Q: What does optB88-vdW give for a (001)-oriented surface of TiNiSi-type LaPdSn (15.8 Å film) (remark: doubtful: it includes the strain energy of another functional's geometry)?
A: The E_surf is 1.36 J/m².